Ba₂SiF₈ (C2/m, #12) by PBEsol → electron effective mass 0.58 m_e